DFT results

Task: estimate the DD-PBE0 on r²SCAN+rVV10 geometries result for anatase TiO2 ((112) film at +3% biaxial strain, space group C2/c) (remark: not checked against measurements).
Answer: calculated band gap 3.43 eV

Task: estimate the HSE06 on r²SCAN+rVV10 geometries result for monolayer GaS on a polar monolayer of α-In2Se3 (2×2 on √3×√3 cells, rotated by 30°, the polar layer strained to fit, the polar layer's dipole away from GaS, which lies on its sixfold side) (remark: not checked against measurements).
Answer: calculated band gap 1.17 eV

Q: What does r²SCAN+rVV10 give for polar o-phase (Pca21) Hf0.5Zr0.5O2 containing uncompensated O vacancies at a site concentration of 1.56% ((001) film, εxx = εyy = +2%, single SQS cell (Hf16Zr16O63)) (remark: not checked against measurements)?
A: The calculated band gap (counting any defect levels) is 1.69 eV.

Task: estimate the r2SCAN result for polar o-ZrO2 co-doped on the cation sublattice with Gd (12.5%) and Nb (12.5%) (fully relaxed, single Zr24Gd4Nb4O64 SQS) (remark: not checked against measurements; 4f levels left out).
Answer: calculated band gap (counting any defect levels) 3.55 eV

Task: estimate the HSE06 on r²SCAN+rVV10 geometries result for perovskite CaTiO3 with 6 Zr for Ti in 8 formula units (one quasi-random cell, stress-free, space group P21) (remark: not checked against measurements).
Answer: calculated band gap 4.94 eV

Q: What does DD-PBE0 on r²SCAN+rVV10 geometries give for BaTiO3 perovskite with 1 Ti on Ba sites and 1 barium vacancy per 8 f.u. (cell relaxed to zero stress, most favorable configuration found, in space group Pm) (remark: not checked against measurements)?
A: The calculated band gap is 3.37 eV.

Q: What does HSE06 give for aluminum and phosphorus co-doped tetragonal-phase Hf0.5Zr0.5O2 (P42/nmc), at 9.38% and 9.38% of cation sites, respectively (fully relaxed, single Hf13Zr13Al3P3O64 SQS) (remark: not checked against measurements; the tetragonal cell is distorted, and is tetragonal only on average)?
A: The calculated band gap (counting any defect levels) is 5.48 eV.

Q: What does DD-PBE0 on r²SCAN+rVV10 geometries give for lanthanum-doped TiO2 anatase with interstitial hydrogen (1 La in place of Ti and 1 H_int in 16 formula units) (cell relaxed to zero stress, most favorable configuration found, in space group Pm) (remark: not checked against measurements)?
A: The calculated band gap is 3.49 eV.

Task: estimate the HSE06 on r²SCAN+rVV10 geometries result for ZrO2 with the monoclinic P21/c structure, Al acceptors on 6.25% of the cation sublattice, O-site vacancies (1.56%) providing charge compensation (εxx = εyy = +2% referred to the polar phase's (001) plane, this phase's own lowest-energy orientation, one SQS realization, Zr30Al2O63) (remark: not checked against measurements).
Answer: calculated band gap (counting any defect levels) 5.27 eV

Task: estimate the r2SCAN result for HfO2 in the orthorhombic Pbcn structure (in-plane lattice fixed to the polar phase's (101) plane at +1% biaxial strain, most stable orientation of this phase) (remark: not checked against measurements).
Answer: calculated band gap 5.23 eV

Q: What does HSE06 give for Hf0.5Zr0.5O2 with the monoclinic P21/c structure and dual cation substitution by Sc (6.25%) and Ta (6.25%) (fully relaxed, single Hf14Zr14Sc2Ta2O64 SQS) (remark: not checked against measurements)?
A: The calculated band gap (counting any defect levels) is 5.17 eV.

Task: estimate the LDA result for monoclinic P21/c Hf0.5Zr0.5O2 (εxx = εyy = -1% referred to the polar phase's (111) plane, this phase's own lowest-energy orientation, one SQS realization, Hf16Zr16O64) (remark: not checked against measurements; the monoclinic phase is strongly distorted).
Answer: calculated band gap 4.25 eV

Q: What does DD-PBE0 on r²SCAN+rVV10 geometries give for CaZrO3 in its perovskite form ((001) film, biaxial ε∥ = 0%, SG Pnma) (remark: not checked against measurements)?
A: The calculated band gap is 6.09 eV.

Q: What does LDA give for t-phase ZrO2 (P42/nmc) with 12.5 cation % Ce filled layer by layer into adjacent cation planes stacked along [100] of the polar phase (σ = 0, Zr28Ce4O64 supercell) (remark: not checked against measurements)?
A: The calculated band gap (counting any defect levels) is 2.35 eV.

Q: What does r2SCAN give for polar orthorhombic (Pca21) ZrO2 with Gd on 6.25% of the cation sites and compensating vacancies on 1.56% of the O sites (clamped to the polar phase's (001) plane at -2% biaxial strain, in its own lowest orientation, one quasi-random Zr30Gd2O63 cell) (remark: not checked against measurements; 4f levels left out)?
A: The calculated band gap (counting any defect levels) is 3.99 eV.

Task: estimate the HSE06 on r²SCAN+rVV10 geometries result for ZrO2 with the monoclinic P21/c structure, Y acceptors on 6.25% of the cation sublattice, O-site vacancies (1.56%) providing charge compensation (εxx = εyy = +2% referred to the polar phase's (001) plane, this phase's own lowest-energy orientation, one SQS realization, Zr30Y2O63) (remark: not checked against measurements).
Answer: calculated band gap (counting any defect levels) 5.11 eV

Task: estimate the HSE06 on r²SCAN+rVV10 geometries result for the 180° polarization domain wall on (31-40) in wurtzite-structure AlN (array of kinks spaced 3.5 cells apart on an IDB*, wall moves as the kinks move, +3% equibiaxial strain in the (0001) plane) (remark: not checked against measurements; small changes of the gap are unreliable).
Answer: calculated band gap (of a single domain, on the supercell's k-mesh) 4.99 eV, calculated band gap (with the walls, on the supercell's k-mesh) 4.89 eV, valence band edge relative to a single domain's 0.07 eV and conduction band edge relative to a single domain's -0.03 eV

Q: What does HSE06 on r²SCAN+rVV10 geometries give for Dy/F co-substituted rutile TiO2 (1 Ti-site Dy and 1 O-site F per 8 f.u.) (most stable configuration found, cell and ions fully relaxed, Cm symmetry) (remark: not checked against measurements; 4f levels left out)?
A: The calculated band gap is 3.74 eV.

Q: What does HSE06 on r²SCAN+rVV10 geometries give for monoclinic (P21/c) ZrO2 where Al and Ti occupy 12.5% and 6.25% of the cation sites and compensating vacancies occupy 3.12% of the O sites (fully relaxed, single Zr26Al4Ti2O62 SQS) (remark: not checked against measurements)?
A: The calculated band gap (counting any defect levels) is 4.60 eV.

Task: estimate the DD-PBE0 on r²SCAN+rVV10 geometries result for TiO2 (rutile phase, 8-f.u. supercell, 1 Ti replaced with Sn) ((001) film at -2% biaxial strain, space group Immm) (remark: not checked against measurements; functionals give different space groups).
Answer: calculated band gap 3.22 eV

Q: What does LDA give for indium and niobium co-doped tetragonal-phase Hf0.5Zr0.5O2 (P42/nmc), at 12.5% and 12.5% of cation sites, respectively (fully relaxed, single Hf12Zr12In4Nb4O64 SQS) (remark: not checked against measurements)?
A: The calculated band gap (counting any defect levels) is 3.18 eV.

Task: estimate the PBEsol result for silicon-doped rocksalt AlN, dopant site fraction 18.8%, compensating cation-vacancy site fraction 6.25% (fully relaxed, single Al36Si9N48 SQS) (remark: the same calculation in HSE06 missed its lab check).
Answer: calculated band gap (counting any defect levels) 3.60 eV

Task: estimate the HSE06 on r²SCAN+rVV10 geometries result for a parallel heterobilayer of PtS2 on GaS with AbbA CaB stacking (stacking listed bottom to top, anions in uppercase, layers strained to a common in-plane lattice constant) (remark: not checked against measurements).
Answer: calculated band gap 2.20 eV

Task: estimate the r²SCAN+rVV10 result for a 3-layer stack of GaSe in AbbA CaaC AccA stacking (sites labeled bottom to top, uppercase for anions and lowercase for cations) (remark: not checked against measurements).
Answer: calculated band gap 1.83 eV